Simulation summary

According to HSE, CuBeSe$_2$ (space group I-42d, #122) (+1% axial strain in the [110] direction) has a density of states within about 0.2 eV of the Fermi level of 0.501 states/eV per atom.